First-principles data

Calculations on the reaction O-H* + SiH4 → O-SiH3* + H2 on amorphous Al2O3 with 7.2 OH per nm² (1.11 nm² cell, gas at 10 Pa) with transition-state theory on rev-vdW-DF2//r²SCAN+rVV10 (remark: this method missed its lab check on sticking probabilities; a higher saddle may lie on the way; an unconfirmed saddle; an upper limit; from a constrained structure, not a true saddle; includes a surface proton's move; one patch of a glass that a learned potential made; other bonds change too; the slab has a lower form) yield a log10 of the site-normalized net reaction rate in s⁻¹ at 450 °C, with competing channels neglected of -1.5.